Calculated properties

When the aqueous equilibrium [TaO(OH)4(H2O)]⁻ + C4H6O6 ⇌ [Ta(C4H3O6)(OH)3]⁻ + 3 H2O (ligand, in any protonation state: L-tartrate) is calculated with PBE0-D3(BJ)/SMD//B3LYP-D4 with no outer waters (remark: not checked against measurements, and ωB97M-V/SMD's mean absolute error on binding constants is 8.1 log units), the log10 equilibrium constant (25 °C) is 19.1. We ran r2SCAN-D4//ωB97X-D3(BJ) on the gas-phase DI process e⁻ + Mo(CO)(NH₃) → 2e⁻ + Mo(NH₃)⁺ + CO (remark: not checked against measurements) and found that its thermodynamic energy threshold E_thr at 0 K is 7.10 eV. We ran r2SCAN on the asymmetric 92° grain boundary (1 1 1)/(-1 5 -4) in C49 ZrSi2 (remark: not checked against measurements; a lower structure may exist) and found that its grain boundary formation energy is 1.25 J/m^2. We ran PBE0-D3(BJ) on gaseous GaH2(OiPr) and found that its molecular dipole is 1.06 D, its highest occupied molecular orbital (HOMO) energy is -7.82 eV, its calculated energy difference between the LUMO and the HOMO is 6.59 eV, its zero point energy is 292.8 kJ mol⁻¹, its S°(298 K) is 358 J/(mol K) and its harmonic frequency of the strongest IR band is 2040 cm⁻¹. We ran PBEsol on CoSi₂ (cobalt disilicide) [Fm3̄m, cubic] (CaF2-type, under uniaxial tensile stress along [221]) and found that its true stress at 1% tensile strain is 2.26 GPa, its true stress at 2.5% tensile strain is 5.60 GPa, its true stress at 5% tensile strain is 10.5 GPa, its true stress at 7.5% tensile strain is 14.0 GPa, its true stress at 8.8% tensile strain is 14.2 GPa and its true stress at 10% tensile strain is 14.5 GPa. We ran rev-vdW-DF2 on AlH2(CH3) adsorbed on Al/Sc-terminated Al3Sc(111) (remark: this method missed its lab check; some starts fell apart, so it may be short-lived) and found that its surface binding energy of the adsorbate, Eb (negative if bound) is -1.98 eV and its E_form (ref. Al(s), CH₄(g), H₂(g)) is -0.39 eV. We ran r2SCAN+rVV10//rev-vdW-DF2 on NbF adsorbed on Si-terminated NbSi2(10-12) (remark: the same calculation in rev-vdW-DF2 missed its lab check) and found that its E_form (ref. Nb(s), HF(g), H₂(g)) is -2.06 eV. We ran transition-state theory on ωB97M(2)//ωB97M-V with Lindemann falloff on the gas-phase reaction CH3F → CHF + H2 (remark: the same calculation in ωB97M-V missed its lab check on main-group rates) and found that its log10 of the rate constant in s⁻¹ at 300 °C in 100 Pa of N₂ is -24.3. We ran rev-vdW-DF2//r2SCAN+rVV10 on the NiAl(110) surface carrying 17.3 adsorbed fluorine atoms per nm², with no adsorbates beforehand (lateral cell area of 0.92 nm²) (remark: a rebuilt layer, which a real surface needn't reach; r2SCAN+rVV10 missed its lab check on level shifts) and found that its work function Φ is 5.52 eV and its change in work function from the unmodified surface is 0.64 eV. We ran ωB97X-D3(BJ) on gaseous SbOF3 (name: trifluorooxoantimony) and found that its ZPE correction is 0.250 eV, its lowest harmonic vibrational wavenumber is 175 cm⁻¹ and its largest harmonic wavenumber is 903 cm⁻¹. We ran r2SCAN ΔSCF on r2SCAN+rVV10 geometries on a C atom (bonded to 3 H and C) of intact adsorbed BuNH2 on bare TiN(100) (coverage 0.86 per nm²) (remark: not checked against measurements; the hole is probably overscreened in this small cell) and found that its core-level C 1s binding-energy shift (relative to C bonded to 3 H and C in gaseous BuNH2, after adding the adsorbate-free surface's work function) is -1.51 eV and its final-state (screening) part of the C 1s shift (relative to C bonded to 3 H and C in gaseous BuNH2, after adding the adsorbate-free surface's work function) is -2.11 eV. We ran r2SCAN on Ti-doped m-ZrO₂ (P21/c), 6.25 cat% Ti (+3% biaxial strain relative to the polar phase's (001) plane, lowest-energy orientation for this phase, one Zr₃₀Ti₂O₆₄ SQS cell) (remark: not checked against measurements) and found that its shortest pseudocubic lattice parameter is 5.105 Å, its intermediate axis length of the pseudocubic unit cell is 5.204 Å and its longest pseudocubic lattice parameter is 5.446 Å. When initially clean Ge(100)-p(2×2) with buckled dimers after adsorption of 0.8 HCl molecules per nm² (lateral cell area of 1.28 nm²) is calculated with r2SCAN+rVV10 (remark: this method missed its lab check on level shifts), the ΔV_vac relative to the unmodified surface, referenced to the bulk-like potential in the slab interior is 0.28 eV. We ran r2SCAN ΔSCF on r2SCAN+rVV10 geometries on a surface F atom (bonded to Hf; 0.5 Å below the adsorbate-free surface's top heavy atom) beside intact adsorbed HCOOH on surface-fluorinated (1̄11)-oriented monoclinic HfO₂ (fluorine areal density 18.3 nm⁻²) (adsorbate coverage of 0.76 per nm²) (remark: its lab check passed, but had no case like this; the surface is metastable, as it has a lower form; a bond of the surface opens) and found that its binding energy Eb of the fluorine 1s level with respect to the vacuum level of the surface without adsorbates (calibrated to one measured line) is 691.15 eV. We ran PBEsol ΔSCF on HSE06 geometries on an O atom (bonded to 1 H at 0.97 Å, 1 Hf at 2.08 Å and 1 Zr at 2.20 Å; bonded to the added H; 3.2 Å into the orthorhombic Hf0.5Zr0.5O2 from the interface) at interstitial H (charge +1; 2.2 Å into the orthorhombic Hf0.5Zr0.5O2 from the interface) in a stack of Hf₀.₅Zr₀.₅O₂ (orthorhombic, (100) orientation) on SiO₂ (amorphous) (remark: atoms' shifts narrowly missed their lab check; one small model of the interface; the alloy is an ordered stand-in) and found that its core-level O 1s binding-energy shift (relative to the mean line inside the orthorhombic Hf0.5Zr0.5O2 without the defect) is 1.26 eV, its initial-state part of the O 1s shift (relative to the mean line inside the orthorhombic Hf0.5Zr0.5O2 without the defect) is 0.56 eV and its screening part of the O 1s XPS chemical shift, measured from the mean line position within the orthorhombic Hf₀.₅Zr₀.₅O₂ with the defect absent is 0.70 eV. When the aqueous cleavage of the Si-H bond of Si(OH)F2-H by F⁻ (3 further explicit waters, etchant at 1 mol/L, associative path) is calculated with ωB97M-V/SMD//B3LYP-D4 (remark: this method missed its lab check; no saddle was found, so a constrained structure stands in for it), the ΔE_elec of TS1 (Si-F formation) vs. separated reactants is -36.1 kJ mol⁻¹.